Within RPBE + transition-state theory with a kT/h prefactor, a dangling bond on an In atom bonded to two P and one O, close to the interface of In-terminated InP(001) with Al2O3 (0.4 Å into the InP from interface 2, the lower cation-terminated (001) face of InP against Al2O3, total charge 0, reaction: In-H → bare In + H in a nearby bond) (remark: one path at one site in one model; the bonds that change differ from those named; the products have a lower arrangement; not checked against measurements) is found to have a log10 kr (s⁻¹, ZPE-corrected, T = 125 °C) of 2.1 and a log10 kr (s⁻¹, ZPE-corrected, T = 400 °C) of 6.7. O-vacancy defect near the interface of an amorphous Al2O3 film on amorphous InGaZnO4 (6.6 Å into the amorphous InGaZnO4 from interface 2, total charge +2, reaction: H in the O vacancy + H on a nearby anion → the vacancy + H2) was studied in HSE06 + transition-state theory with a kT/h prefactor (remark: one path at one site in one model; not checked against measurements), where its log10 kr (s⁻¹, ZPE-corrected, T = 125 °C) equals 5.0 and its log10 kr (s⁻¹, ZPE-corrected, T = 400 °C) equals 8.5. a C dangling bond (backed by three C) near the interface of SiO2 on diamond(111) (0.8 Å into the diamond from interface 2, total charge 0, reaction: C• + H2 → C-H + H) was studied in HSE06 + transition-state theory with a kT/h prefactor (remark: one path at one site in one model; not checked against measurements), where its log10 kr (s⁻¹, ZPE-corrected, T = 125 °C) equals 9.6 and its log10 kr (s⁻¹, ZPE-corrected, T = 400 °C) equals 11.2. Within HISS + transition-state theory with a kT/h prefactor, an O vacancy near the interface of amorphous SiO2 on amorphous InGaZnO4 (0.7 Å into the amorphous InGaZnO4 from interface 2, total charge +1, reaction: H in the O vacancy → the vacancy + H on a nearby anion) (remark: one path at one site in one model; the products have a lower arrangement; not checked against measurements) is found to have a log10 kr (s⁻¹, ZPE-corrected, T = 125 °C) of 1.9 and a log10 kr (s⁻¹, ZPE-corrected, T = 400 °C) of 6.6.